transition-state theory on rev-vdW-DF2//r2SCAN+rVV10 gives the reaction O-[C5H10F3Si]* + MoCl5 → O-MoCl4* + [C5H10F3Si]Cl at a full inhibitor layer of (dimethylamino)dimethyl(3,3,3-trifluoropropyl)silane (bound by SiMe2(C2H4CF3)(NMe2) + H* → SiC5H10F3* + C2H7N; 2.1 per nm²) on amorphous SiO₂ with 4.1 OH/nm² (1.45 nm² supercell, gas pressure 10 Pa) (remark: not checked against measurements; one patch of a glass that a learned potential made; the slab has a lower form; with estimated vibrations) a common logarithm of the forward reaction rate coefficient (per second, from the adsorbed state) at 400 °C of -4.3.
rev-vdW-DF2//r2SCAN+rVV10 gives trichloro(cyclopentadienyl)hafnium adsorbed on a full inhibitor layer of acetic acid (bound by AcOH + OH* → C2H3O2* + H2O; 6.7 per nm²), less one molecule per cell, on amorphous HfO₂ with 6.7 OH/nm² (surface cell area 1.19 nm²) (remark: not checked against measurements; includes a rearrangement of the surface; one patch of a glass that a learned potential made) an adsorption energy for molecular (undissociated) adsorption, negative if favourable of -0.95 eV.
transition-state theory on r2SCAN+rVV10 gives bis(acetylacetonato)dioxomolybdenum adsorbed on a full inhibitor layer of acetic acid (bound by AcOH → C2H3O2* + ½ H2; 7.4 per nm²) on clean W(110) (surface cell area 1.48 nm²) (remark: not checked against measurements; with estimated vibrations) an Arrhenius parameter Ea of molecular desorption at 250 °C of 0.70 eV, a log10 of the desorption prefactor of the molecularly adsorbed species in s⁻¹ at 250 °C of 18.6, a log10 of the first-order rate constant for molecular desorption in s⁻¹ at 150 °C of 10.1, a log10 of the first-order rate constant for molecular desorption in s⁻¹ at 250 °C of 11.8 and a log10 of the first-order rate constant for molecular desorption in s⁻¹ at 350 °C of 12.9.
transition-state theory on r2SCAN+rVV10 gives bis(acetylacetonato)dicarbonylruthenium adsorbed on TiN(111) with a full monolayer of O at the next-layer N lattice sites and 1/3 ML H bonded to O (surface cell area 1.62 nm²) (remark: not checked against measurements) an Arrhenius parameter Ea of molecular desorption at 250 °C of 1.00 eV, a log10 of the desorption prefactor of the molecularly adsorbed species in s⁻¹ at 250 °C of 21.5, a log10 of the first-order rate constant for molecular desorption in s⁻¹ at 150 °C of 9.7 and a log10 of the first-order rate constant for molecular desorption in s⁻¹ at 250 °C of 11.9.
transition-state theory on rev-vdW-DF2//r2SCAN+rVV10 gives tricarbonyl(trimethylenemethane)ruthenium adsorbed on a full inhibitor layer of acetone (bound by acetone → C3H5O* + ½ H2; 4.4 per nm²), less one molecule per cell, on clean Ru(0001) (1.57 nm² supercell, gas pressure 10 Pa) (remark: not checked against measurements; it binds more strongly between the inhibitors; with estimated vibrations) a log10(θ) at adsorption-desorption equilibrium for the intact molecule, 250 °C, reactions ignored of -8.2.
r2SCAN+rVV10 predicts that the reaction MoCl5 → MoCl4* + Cl* at a full inhibitor layer of butanethiol (bound by BuSH → C4H9S* + ½ H2; 5.9 per nm²) on clean Cu(100) (surface cell area 1.01 nm²) (remark: an unconfirmed saddle) has a Bader partial charge on the reacting Cu atom in the transition-state structure of 0.20 e, a Bader partial charge on the reacting Mo atom in the transition-state structure of 1.85 e and a Bader partial charge on the reacting Cl atom in the transition-state structure of -0.70 e.